Relaxed structures from a DFT study of an O vacancy near the interface of amorphous SiO2 on β-Ga2O3(-201)

They can include metastable forms and reference structures, such as a clean host or a free molecule. Learned potentials proposed many of the starting structures, and made any amorphous part.

A reaction's end (Ga60H2O155Si33, charge +2), relaxed in HSE06:
250
Lattice="10.5862 0 0 0.3246 10.5813 0 0 0 27.0751" pbc="T T T"
Ga 4.124 6.825 0.309
Ga 8.019 0.594 0.354
Ga 10.286 2.899 0.628
Ga 1.779 4.765 0.679
O 9.794 1.123 0.847
O 3.526 5.168 0.869
O 5.84 7.173 0.921
O 8.073 9.403 0.9
O 1.436 3.043 1.143
O 9 6.541 1.05
O 2.076 0.334 1.229
Ga 6.403 8.838 1.289
O 10.784 8.887 1.267
O 6.971 1.634 1.41
O 3.062 7.998 1.386
O 4.134 2.383 1.481
O 6.316 4.481 1.471
O 5.165 10.106 1.525
O 9.101 3.855 1.591
O 0.863 5.97 1.705
Ga 4.578 4.09 2.204
Ga 0.171 0.09 2.262
Ga 5.34 1.214 2.309
Ga 7.463 3.232 2.277
Ga 6.603 6.11 2.333
Ga 9.056 8.466 2.264
Ga 2.494 2.1 2.402
Ga 1.5 7.555 2.404
Ga 3.542 9.614 2.39
Ga 9.715 5.465 2.518
O 7.22 8.014 2.974
O 0.805 1.524 3.321
O 1.727 9.314 3.321
O 9.549 10.059 3.262
O 3.503 0.744 3.449
O 5.808 2.874 3.446
O 3.005 3.678 3.41
O 5.105 5.682 3.401
O 10.057 7.291 3.411
O 7.982 5.34 3.453
O 6.371 0.125 3.65
O 8.535 2.296 3.677
O 4.539 8.56 3.685
O 10.719 4.401 3.76
O 2.324 6.556 3.8
Ga 8.05 0.609 4.139
Ga 10.243 2.691 4.169
Ga 1.859 4.829 4.194
Ga 4.057 6.886 4.226
Ga 6.206 9.059 4.221
Ga 5.633 3.065 5.238
Ga 1.576 9.412 5.191
Ga 3.451 0.926 5.276
Ga 7.811 5.209 5.274
Ga 9.972 7.302 5.257
O 5.116 1.411 5.89
O 7.302 3.557 5.891
O 9.477 5.657 5.928
O 1.045 7.78 5.868
O 3.232 9.847 5.854
O 0.097 0.017 6.016
O 7.922 0.693 6.041
O 8.779 8.484 6.015
O 2.302 2.121 6.082
O 10.122 2.801 6.065
O 4.494 4.231 6.095
O 1.713 4.907 6.077
O 6.636 6.389 6.056
O 3.889 7.028 6.089
O 6.055 9.157 6.061
Ga 0.739 1.541 7.04
Ga 8.345 2.44 7.035
Ga 2.119 6.665 7.03
Ga 9.437 10.023 6.996
Ga 6.131 0.339 7.088
Ga 2.93 3.658 7.063
Ga 10.549 4.53 7.071
Ga 5.086 5.787 7.058
Ga 7.239 7.917 7.064
Ga 4.262 8.8 7.075
O 9.527 1.205 8.064
O 1.141 3.304 8.124
O 3.304 5.412 8.075
O 0.591 6.063 8.121
O 5.484 7.567 8.077
O 2.72 8.19 8.107
O 7.64 9.646 8.073
O 4.883 10.345 8.107
O 6.824 1.854 8.164
O 8.984 3.933 8.184
O 1.711 0.501 8.345
O 10.428 8.97 8.285
O 3.934 2.622 8.392
O 6.1 4.75 8.361
O 8.263 6.848 8.357
Ga 9.995 7.268 8.77
Ga 1.55 9.388 8.836
Ga 3.404 0.94 8.94
Ga 5.635 3.051 8.874
Ga 7.804 5.15 8.852
Ga 9.359 1.337 9.875
Ga 3.092 5.556 9.881
Ga 5.266 7.743 9.89
Ga 7.46 9.758 9.905
Ga 1.021 3.402 9.966
O 4.768 6.059 10.436
O 6.967 8.069 10.53
O 9.127 10.287 10.451
O 0.371 1.825 10.607
O 2.661 3.914 10.601
O 5.946 0.288 10.717
O 2.069 6.819 10.725
O 9.892 7.305 10.661
O 4.177 8.936 10.683
O 1.33 9.46 10.694
O 3.125 1.159 10.775
O 5.713 3.233 10.781
O 10.455 4.631 10.845
O 7.677 5.226 10.792
O 8.286 2.332 11.249
Ga 8.176 7.047 11.508
Ga 5.561 4.911 11.588
Ga 10.258 9.22 11.61
Ga 0.605 6.207 11.662
Ga 2.699 8.382 11.745
Ga 6.417 1.706 11.796
Ga 8.931 4.145 11.775
Ga 1.48 0.698 11.887
Ga 4.634 10.445 11.913
Ga 3.496 2.771 12.019
O 8.707 8.641 12.467
O 10.379 0.205 12.653
O 4.798 1.587 12.701
O 2.942 10.011 12.69
O 4.203 4.37 12.82
O 6.17 6.217 12.824
O 0.725 7.864 12.824
Ga 9.112 1.44 12.896
O 1.893 2.31 12.926
O 1.445 5.151 12.991
O 8.848 5.944 12.96
O 3.639 7.262 13.011
O 5.702 9.364 13.131
O 7.465 0.754 13.256
O 9.629 3.172 13.272
Ga 7.482 9.506 13.478
Ga 3.111 5.65 13.637
H 6.522 5.692 13.551
Ga 0.812 3.555 13.728
H 6.808 3.674 13.71
Ga 5.27 7.734 13.812
O 7.33 7.816 14.446
Si 8.429 6.603 14.457
Si 0.583 7.902 14.463
O 0.877 9.396 14.943
O 9.775 7.277 15.028
O 1.651 6.84 15.05
Si 6.988 3.872 15.188
O 7.782 5.31 15.25
O 0.689 4.213 15.416
O 4.779 7.255 15.462
O 9.242 0.357 15.682
O 7.71 2.534 15.697
O 3.113 5.126 15.67
O 5.508 4.005 15.815
Si 1.468 5.491 15.966
Si 0.484 10.412 16.14
O 1.128 1.118 16.349
Si 8.13 1.204 16.535
O 3.168 2.784 16.488
Si 4.086 4.093 16.565
Si 4.829 8.041 16.84
O 3.886 9.378 16.888
O 6.846 0.329 16.971
O 6.366 8.472 17.17
Si 2.078 1.972 17.375
O 0.894 5.929 17.372
O 0.515 9.488 17.442
O 8.939 1.641 17.841
O 4.277 4.59 18.082
O 4.229 7.15 18.056
Si 6.728 9.762 18.072
O 8.115 4.087 18.2
O 3.011 1.042 18.275
O 1.242 2.918 18.38
Si 3.784 10.095 18.357
O 9.096 6.391 18.705
O 6.422 6.024 18.768
Si 10.716 6.252 18.777
Si 4.816 5.913 18.898
O 5.337 10.087 18.882
Si 8.455 2.697 18.953
Si 0.968 9.178 18.97
Si 7.864 5.415 19.11
O 7.968 9.483 19.07
O 2.552 9.421 19.181
O 0.714 7.633 19.312
O 7.062 2.194 19.605
Si 0.607 3.441 19.792
O 0.518 5.048 19.751
O 10.521 10.084 19.832
O 9.703 2.833 19.955
Si 8.988 9.778 20.307
O 4.308 5.957 20.415
O 7.846 4.944 20.647
O 8.087 0.439 21.136
Si 6.929 1.547 21.098
O 1.434 3.077 21.096
O 5.474 0.889 21.292
O 9.114 8.538 21.332
O 3.316 10.302 21.747
Si 4.392 5.609 22.013
O 7.313 2.726 22.123
Si 7.281 4.343 22.052
Si 4.139 0.825 22.2
O 3.55 2.307 22.246
O 5.725 4.723 22.216
Si 2.35 3.352 22.395
O 3.033 4.813 22.401
O 0.904 8.798 22.549
Si 9.85 8.646 22.781
Si 2.177 9.787 22.843
O 4.534 6.901 22.971
O 8.271 4.931 23.168
O 1.202 0.589 23.331
O 9.293 9.994 23.502
O 9.358 7.335 23.59
O 4.596 0.488 23.708
O 1.458 3.11 23.748
O 3.083 9.197 24.039
Si 8.289 6.226 24.133
O 6.765 6.678 24.266
Si 0.911 1.732 24.406
Si 5.248 7.185 24.425
O 9.918 1.607 24.739
Si 4.414 9.898 24.674
O 5.524 8.759 24.756
Si 9.001 0.244 24.881
O 7.68 0.718 25.648
O 8.733 5.786 25.606
O 4.312 6.627 25.601
O 1.636 1.445 25.844
O 9.932 9.713 25.921
O 4.072 10.514 26.133
O 0.248 7.231 26.309
O 1.81 9.381 26.337
Si 2.248 0.184 26.667
O 0.144 4.634 26.715
Si 0.379 8.783 26.686
Si 9.805 6.04 26.755

A reaction's end (Ga60H2O155Si33, charge +2), relaxed in HSE06:
250
Lattice="10.5862 0 0 0.3246 10.5813 0 0 0 27.0751" pbc="T T T"
Ga 8.005 0.605 0.357
Ga 4.103 6.843 0.367
Ga 10.281 2.901 0.629
Ga 1.772 4.77 0.686
O 9.787 1.124 0.825
O 3.517 5.172 0.881
O 5.833 7.186 0.93
O 8.06 9.411 0.887
O 8.982 6.524 1.009
O 1.432 3.045 1.134
O 2.059 0.344 1.221
O 10.761 8.9 1.249
Ga 6.393 8.852 1.308
O 6.954 1.645 1.4
O 3.034 8.018 1.398
O 4.121 2.389 1.481
O 6.305 4.486 1.465
O 5.145 10.117 1.515
O 9.087 3.859 1.571
O 0.846 5.989 1.68
Ga 4.57 4.093 2.213
Ga 0.163 0.1 2.259
Ga 5.327 1.221 2.31
Ga 7.452 3.239 2.273
Ga 6.595 6.112 2.33
Ga 9.044 8.493 2.268
Ga 2.483 2.11 2.409
Ga 1.47 7.563 2.418
Ga 3.53 9.625 2.402
Ga 9.701 5.472 2.497
O 7.22 8.027 2.972
O 0.792 1.536 3.312
O 1.708 9.327 3.319
O 9.537 10.079 3.253
O 3.49 0.748 3.449
O 5.797 2.88 3.443
O 2.993 3.684 3.412
O 7.977 5.349 3.439
O 5.093 5.69 3.39
O 10.052 7.305 3.392
O 6.367 0.126 3.634
O 8.528 2.303 3.66
O 10.713 4.405 3.731
O 4.54 8.56 3.674
O 2.316 6.556 3.788
Ga 8.038 0.624 4.145
Ga 10.231 2.702 4.171
Ga 1.845 4.833 4.199
Ga 4.047 6.89 4.228
Ga 6.203 9.064 4.228
Ga 5.627 3.07 5.239
Ga 9.959 7.31 5.25
Ga 1.564 9.421 5.196
Ga 3.447 0.928 5.281
Ga 7.804 5.215 5.268
O 3.227 9.845 5.845
O 5.116 1.412 5.878
O 7.3 3.558 5.874
O 9.478 5.657 5.899
O 1.035 7.783 5.852
O 0.087 0.022 6.022
O 7.915 0.709 6.039
O 6.62 6.4 6.024
O 8.764 8.496 5.99
O 2.295 2.124 6.077
O 10.117 2.804 6.059
O 4.483 4.239 6.08
O 1.695 4.911 6.074
O 3.875 7.032 6.082
O 6.048 9.165 6.059
Ga 0.731 1.55 7.043
Ga 8.333 2.451 7.043
Ga 2.101 6.671 7.029
Ga 9.42 10.025 6.996
Ga 6.125 0.352 7.096
Ga 2.926 3.66 7.058
Ga 10.536 4.542 7.076
Ga 5.083 5.791 7.052
Ga 7.229 7.917 7.056
Ga 4.255 8.8 7.076
O 9.519 1.211 8.073
O 1.136 3.303 8.12
O 3.291 5.409 8.052
O 0.571 6.08 8.121
O 5.474 7.565 8.059
O 2.706 8.194 8.096
O 7.645 9.662 8.06
O 4.878 10.351 8.093
O 6.81 1.869 8.168
O 8.979 3.94 8.161
O 1.707 0.504 8.344
O 6.108 4.748 8.341
O 8.26 6.831 8.307
O 10.409 8.967 8.281
O 3.934 2.625 8.384
Ga 9.961 7.272 8.8
Ga 1.533 9.39 8.821
Ga 3.406 0.939 8.939
Ga 5.625 3.069 8.902
Ga 7.808 5.151 8.865
Ga 9.373 1.317 9.887
Ga 3.105 5.539 9.858
Ga 5.282 7.729 9.889
Ga 7.478 9.747 9.901
Ga 1.027 3.387 9.963
O 4.777 6.033 10.389
O 6.999 8.059 10.447
O 9.139 10.274 10.471
O 0.385 1.808 10.616
O 2.668 3.907 10.592
O 4.202 8.957 10.648
O 5.975 0.28 10.733
O 2.078 6.78 10.737
O 9.824 7.295 10.687
O 1.321 9.428 10.679
O 3.159 1.163 10.767
O 5.684 3.254 10.812
O 10.432 4.606 10.79
O 7.704 5.171 10.785
O 8.296 2.309 11.279
Ga 5.662 4.998 11.618
Ga 0.534 6.212 11.584
Ga 10.241 9.166 11.619
Ga 7.976 7.001 11.667
Ga 2.712 8.411 11.683
Ga 6.446 1.705 11.793
Ga 8.96 4.139 11.809
Ga 1.506 0.701 11.884
Ga 4.684 10.417 11.944
Ga 3.568 2.768 11.96
O 8.689 8.601 12.496
O 6.351 6.386 12.622
O 10.41 0.163 12.66
O 4.837 1.582 12.714
O 2.964 10.015 12.67
O 4.225 4.413 12.802
O 0.751 7.835 12.812
Ga 9.139 1.4 12.895
O 1.961 2.304 12.9
O 1.366 5.124 12.902
O 3.689 7.314 12.915
O 8.88 5.832 13.042
O 5.74 9.327 13.17
O 7.5 0.733 13.323
O 9.68 3.123 13.287
Ga 3.033 5.719 13.287
Ga 7.507 9.481 13.54
H 6.261 3.44 13.635
H 6.982 3.644 13.568
Ga 0.865 3.517 13.711
Ga 5.405 7.588 13.716
Si 0.666 7.808 14.448
Si 8.479 6.524 14.52
O 7.415 7.762 14.537
O 1.789 6.717 14.948
O 9.872 7.191 15.032
O 0.956 9.3 14.975
O 0.923 4.13 15.415
O 4.795 7.238 15.38
O 7.971 5.288 15.526
O 9.34 0.38 15.675
O 7.757 2.577 15.833
Si 1.617 5.449 15.996
Si 0.592 10.403 16.093
O 3.21 5.157 16.154
O 1.242 1.12 16.263
O 5.688 4.117 16.3
Si 7.291 4.054 16.295
Si 8.183 1.15 16.517
O 3.393 2.706 16.666
Si 4.818 7.992 16.76
O 6.901 0.257 16.913
Si 4.166 4.094 16.9
O 3.881 9.335 16.875
O 6.352 8.417 17.151
O 0.802 5.999 17.254
Si 2.15 1.93 17.364
O 0.592 9.578 17.457
O 8.919 1.595 17.881
O 7.86 4.08 17.974
O 4.209 7.094 17.986
Si 6.736 9.71 18.025
O 2.906 0.928 18.347
O 1.264 2.899 18.324
Si 3.783 10.011 18.358
O 4.315 4.518 18.461
O 9.099 6.241 18.655
Si 10.739 6.258 18.7
O 6.395 6.132 18.813
O 5.356 10.071 18.842
Si 8.389 2.682 18.911
Si 4.771 5.99 18.997
Si 0.99 9.19 18.972
O 7.987 9.455 19.027
Si 7.791 5.456 19.095
O 2.59 9.279 19.205
O 0.592 7.666 19.27
O 6.999 2.264 19.583
Si 0.644 3.493 19.705
O 0.679 5.099 19.664
O 9.652 3.081 19.778
O 10.546 10.108 19.836
Si 8.998 9.794 20.264
O 7.788 4.802 20.537
O 4.292 6.217 20.499
O 8.092 0.501 21.026
Si 6.884 1.553 21.072
O 1.341 3.069 21.065
O 5.45 0.867 21.265
O 9.083 8.576 21.315
O 3.283 10.29 21.722
Si 7.219 4.336 22.017
Si 4.341 5.663 22.035
O 3.509 2.306 22.147
O 7.255 2.724 22.113
O 5.675 4.751 22.134
Si 4.096 0.82 22.165
Si 2.308 3.347 22.339
O 2.991 4.812 22.318
O 0.867 8.811 22.545
Si 9.809 8.683 22.773
Si 2.15 9.789 22.836
O 8.221 5.001 23.065
O 4.484 6.885 23.057
O 1.189 0.602 23.31
O 9.25 10.041 23.469
O 9.298 7.375 23.569
O 4.546 0.514 23.68
O 1.452 3.11 23.711
O 3.064 9.203 24.023
Si 8.26 6.241 24.117
O 6.733 6.663 24.314
Si 0.9 1.74 24.393
Si 5.227 7.203 24.484
O 9.905 1.624 24.711
O 5.515 8.788 24.731
Si 4.39 9.916 24.66
Si 8.984 0.264 24.872
O 8.765 5.743 25.544
O 7.671 0.737 25.645
O 4.285 6.679 25.656
O 1.624 1.454 25.825
O 9.926 9.711 25.874
O 4.052 10.531 26.115
O 0.226 7.241 26.279
O 1.793 9.393 26.325
Si 2.23 0.194 26.664
O 0.15 4.632 26.699
Si 9.803 6.031 26.73
Si 0.361 8.789 26.673
